First-principles data

Compound	System	Method	Remark	C 1s XPS peak position on a binding-energy scale zeroed at the adsorbate-free surface's vacuum level and calibrated with one measured line [eV]
amorphous SiO2 with 4.1 Si-CH3 per nm²	C atom (in a molecule with no bond to the surface; bonded to 3 H and Hf) of intact adsorbed Hf(MeCp)2Me(OMe), coverage 0.69 per nm²	PBEsol ΔSCF on r²SCAN+rVV10 geometries	its lab check passed, but had no case like this; one small patch, and a learned potential made the glass	287.58